Simulation summary

Calculations on Ca on Ga's site next to F on N's site in wurtzite GaN in P63mc (charge 0, spin 1/2, about C1 symmetry, nucleus: Ga with 3 N at 1.96 Å, with the most spin) with hybrid DFT (HSE06) (remark: this charge is never the stable one) yield an e²qQ/h for ⁶⁹Ga of 23.1 MHz, a η<sub>Q</sub> of 0.09, a N↑ − N↓ in the atom's Voronoi cell of 0.413 electrons, a s-orbital spin population in the atom's PAW sphere of 0.109 electrons, a N<sub>p</sub>↑ − N<sub>p</sub>↓ in the atom's PAW sphere of 0.153 electrons and a d-projected spin magnetization within the atom's PAW sphere of 0.007 electrons.

With hybrid DFT (HSE06), we obtain for Rh replacing Ga in monoclinic Ga<sub>2</sub>O<sub>3</sub> (charge +2, spin 1, on the Ga site with 6 O at a mean 2.00 Å, about Cs symmetry, nucleus: Ga with 6 O at 1.91 to 2.10 Å, 3.12 Å from the atom with the most spin, mean of 2 alike) an e²qQ/h for ⁶⁹Ga of 16.2 MHz, a η<sub>Q</sub> of 0.44, a N↑ − N↓ in the atom's Voronoi cell of -0.003 electrons, a s-orbital spin population in the atom's PAW sphere of -0.001 electrons and a N<sub>p</sub>↑ − N<sub>p</sub>↓ in the atom's PAW sphere of -0.002 electrons.